First-principles data

| Formula | Method | Density ρ [g/cc] | E_compound − E_competing phases [meV per atom] |
|---|---|---|---|
| double perovskite Ba₂MgMoO₆ | r2SCAN+U | 6.14 | -39 |